r²SCAN predicts that a neutral Sr vacancy in Ba2SrSi6 (space group P-1) (36-atom cell) has a mean radial shift ⟨Δr⟩ of the defect's first neighbours (negative if inward) of 0.001 angstrom and a largest displacement of a host atom of 0.113 angstrom.
GGA-PBEsol predicts that the Vac_O× defect (site 2 of 6) in ordered Al₁.₅Ga₀.₅O₃ (space group Cm) (30-atom simulation cell) has a mean radial shift ⟨Δr⟩ of the defect's first neighbours (negative if inward) of -0.132 angstrom and a largest displacement of a host atom of 0.173 angstrom.
GGA-PBEsol gives the Vac_Cd× defect in ordered Cd₀.₅Zn₀.₅SnO₃ (space group R3) (40-atom simulation cell) a mean radial shift ⟨Δr⟩ of the defect's first neighbours (negative if inward) of 0.057 angstrom and a largest displacement of a host atom of 0.205 angstrom.
GGA-PBEsol predicts that a neutral S-on-Se antisite in Sn2S3Se (space group Imm2) (24-atom cell) has a mean radial shift ⟨Δr⟩ of the defect's first neighbours (negative if inward) of -0.013 angstrom and a largest displacement of a host atom of 0.026 angstrom.
GGA-PBE predicts that the Vac_In× defect in AlInO₃ (space group R3c) (40-atom simulation cell) has a mean radial shift ⟨Δr⟩ of the defect's first neighbours (negative if inward) of 0.139 angstrom and a largest displacement of a host atom of 0.194 angstrom.
PBE+D3(BJ) predicts that a neutral Ti vacancy in TiSSe (space group P3m1) (27-atom cell) has a mean radial shift ⟨Δr⟩ of the defect's first neighbours (negative if inward) of 0.033 angstrom and a largest displacement of a host atom of 0.150 angstrom.
PBE+D3(BJ) gives the S_Se× defect in SnSSe (space group P6₃mc) (+1.6% biaxial strain in the (0001) plane of the ordered structure, 24-atom supercell) a mean radial shift ⟨Δr⟩ of the defect's first neighbours (negative if inward) of -0.022 angstrom and a largest displacement of a host atom of 0.030 angstrom.
PBE+D3(BJ) gives a neutral Te vacancy (site 1 of 6) in BiSbTe2 (space group P3m1) (36-atom cell) a mean radial shift ⟨Δr⟩ of the defect's first neighbours (negative if inward) of -0.129 angstrom and a largest displacement of a host atom of 0.131 angstrom.
r²SCAN predicts that a neutral In-on-Sc antisite in ScAl2InO6 (space group R3) (40-atom cell) has a mean radial shift ⟨Δr⟩ of the defect's first neighbours (negative if inward) of 0.037 angstrom and a largest displacement of a host atom of 0.040 angstrom.
r2SCAN+rVV10 gives the Vac_Te× defect (site 4 of 4) in MoZrTe₄ (space group P2₁/m) (24-atom simulation cell) a mean radial shift ⟨Δr⟩ of the defect's first neighbours (negative if inward) of 0.149 angstrom and a largest displacement of a host atom of 0.211 angstrom.
GGA-PBEsol gives the Vac_Si× defect (site 4 of 5) in ordered Si₀.₅Ge₀.₅ (space group P1) (30-atom simulation cell) a mean radial shift ⟨Δr⟩ of the defect's first neighbours (negative if inward) of -0.556 angstrom and a largest displacement of a host atom of 1.859 angstrom.
GGA-PBEsol predicts that the Vac_S× defect (site 3 of 3) in ZnCd₆S₇ (space group R3) (28-atom simulation cell) has a mean radial shift ⟨Δr⟩ of the defect's first neighbours (negative if inward) of -0.249 angstrom and a largest displacement of a host atom of 0.560 angstrom.